compound & symmetry & case & method & remark & result \\
\hline
Ag$_{3}$Cu$_{2}$ & P4/mmm & Pd substituting for Ag (Pd$_{\mathrm{Ag}}$) (next to 12 Ag), on 1 of 24 sublattice sites & r2SCAN & - & length of lattice vector a 2.861 Å; c lattice constant 18.19 Å; avg. dopant–NN distance (12 neighbors) 2.875 Å; atomic volume change ΔΩ/Ω$_{0}$ -0.433 % \\
WCrO$_{4}$ & Cmmm & Sb substituting for W (Sb$_{\mathrm{W}}$), on 1 of 4 sublattice sites & PBEsol & not the ground state & density of states within about 0.4 eV of the Fermi energy 0.244 states/eV per atom; near-E$_{F}$ spin polarization 9.56 %; total magnetic moment per cell 12.58 μ_B; maximum local spin moment 2.490 μ_B \\
SiBi3O7 & P63 & neutral O vacancy (3-fold site), 44-atom cell, from the pure elements & LDA & doubtful: it includes the strain energy of another functional's geometry & formation energy 0.51 eV \\
2H-molybdenum ditelluride & - & Sn substituting for Mo (Sn$_{\mathrm{Mo}}$), on 1 of 8 sublattice sites & HSE06 & - & theoretical gap between the highest occupied and lowest unoccupied levels 0.000 eV; total magnetic moment per cell 0.000 μ_B; maximum local spin moment 0.000 μ_B \\
Mn$_{2}$GeSe$_{4}$ & I$\bar{4}$2m & (101) facet, slab thickness = 15.2 Å & LDA & not the ground state & magnetic moment 1.41 μ_B/atom \\
HfSn$_{2}$SiO$_{8}$ & Immm & (010) facet, slab thickness = 9.8 Å & PBEsol & - & electron affinity χ 5.60 eV \\
CsAgF$_{3}$ & I4/mcm & - & r2SCAN & - & ΔH$_{f}$ -2.10 eV/atom \\
TaPt & Pmma & (001) surface, 19.9 Å film & r2SCAN & - & density of states within about 0.2 eV of the Fermi energy 0.805 states/eV per atom \\
Ti$_{2}$Pt$_{2}$Pd & P4/mbm & (100) facet, slab thickness = 14.6 Å & HISS+SOC & - & theoretical E$_{gap}$ 0.00 eV \\
CdSnAsSb & R3m & - & MS-PBEl & - & density of states within about 0.2 eV of the Fermi energy 0.062 states/eV per atom \\
α-NbPd$_{3}$ & - & - & rMGGAC & - & density of states within about 0.4 eV of the Fermi energy 0.491 states/eV per atom \\
ordered In$_{0.5}$Ga$_{0.5}$Se & P$\bar{1}$ & - & HSE06 & - & hole effective mass (harmonic mean over directions) 0.280 m₀ \\
A15 V$_{3}$Sb & - & In substituting for Sb (In$_{\mathrm{Sb}}$), on 1 of 8 sublattice sites & BEEF-vdW & doubtful: it includes the strain energy of another functional's geometry & substitution energy 1.58 eV \\
MgYRh & Pnma & - & r²SCAN+SOC & - & density of states within about 0.4 eV of the Fermi energy 0.491 states/eV per atom \\
ordered In$_{0.875}$Al$_{0.125}$P$_{0.875}$As$_{0.125}$ & Pm & neutral missing P atom (v$_{\mathrm{P}}$) (site 2 of 7), 32-site supercell, all Δμ = 0 relative to the elemental phases & r2SCAN & - & formation energy 2.60 eV \\
Y$_{2}$Pd$_{5}$SiGe & P4mm & - & LDA & - & volume per atom 16.5 Å³ per atom \\